First-principles data

compound, case, functional, remark, ¹⁷O quadrupole coupling constant (C_Q) [MHz]
amorphous InGaZnO4 (cooled at 270 K/ps), "O atom (bonded to 3 In and 1 Ga; 2.62 Å from the defect) at an O vacancy holding one H (charge +1; as H on metal; the missing O was bonded to 2 In and 2 Zn; nearest metals In at 1.9 Å, In at 2.4 Å, Zn at 2.8 Å, Zn at 2.8 Å and Zn at 3.0 Å)", LAK on r2SCAN geometries, "such values missed their lab check; a learned potential made the glass; the sign means little, as η is near 1", -2.46